Calculated properties

With TASK on r²SCAN geometries, we obtain for InAlP2:Mg (P-4m2, 12.5% of In sites, [Mg] = 1.4×10²¹ cm⁻³) (ordered alloy, periodically repeated neutral dopants, lattice constants fixed at the undoped r2SCAN values, no SOC) (remark: not checked against measurements) an energy of the conduction valley at 0.21 of the way from Γ to Z relative to the band edge (undoped host) of 0.108 eV, a change on doping in the energy of the conduction valley at 0.21 of the way from Γ to Z relative to the band edge of -0.012 eV, an energy of the conduction valley at R relative to the band edge (undoped host) of 0.102 eV and a change on doping in the energy of the conduction valley at R relative to the band edge of 0.040 eV.

With TASK on r²SCAN geometries, we obtain for magnesium-doped InAlP2 (P-4m2) containing 3.4×10²⁰ cm⁻³ of substitutional Mg_In (3.12% of that sublattice) (ordered alloy, periodically repeated neutral dopants, lattice constants fixed at the undoped r2SCAN values, no SOC) (remark: not checked against measurements) an energy of the conduction valley at 0.21 of the way from Γ to Z relative to the band edge (undoped host) of 0.109 eV, a change on doping in the energy of the conduction valley at 0.21 of the way from Γ to Z relative to the band edge of -0.006 eV, an energy of the conduction valley at R relative to the band edge (undoped host) of 0.103 eV and a change on doping in the energy of the conduction valley at R relative to the band edge of 0.005 eV.

Calculations on InAlP2 (P-4m2) with 3.12% of the P sites occupied by S (6.8×10²⁰ cm⁻³) (ordered alloy, periodically repeated neutral dopants, lattice constants fixed at the undoped r2SCAN values, no SOC) with TASK on r²SCAN geometries (remark: not checked against measurements) yield an energy of the conduction valley at 0.21 of the way from Γ to Z relative to the band edge (undoped host) of 0.108 eV, a change on doping in the energy of the conduction valley at 0.21 of the way from Γ to Z relative to the band edge of -0.008 eV, an energy of the conduction valley at R relative to the band edge (undoped host) of 0.103 eV and a change on doping in the energy of the conduction valley at R relative to the band edge of -0.044 eV.